Calculated properties

Crystal; Space group; Case; Theory; Remark; Mean electronic relative permittivity; Long-wavelength refractive index (mean over directions)
Ga2AlBP4; Amm2; -4.5% uniaxial strain along [010], other dimensions held; r2SCAN; doubtful; 9.267; 3.044
HfK2F4BrCl; Cm, no. 8; at 3 gigapascals; EV93; -; 2.523; 1.589
Mg4RbSb3; P4/mmm, no. 123; at 2 gigapascals; PBEsol; doubtful; 9.840; 3.137
NbLiSe3; R3c, no. 161; -; r2SCAN; doubtful; 14.91; 3.862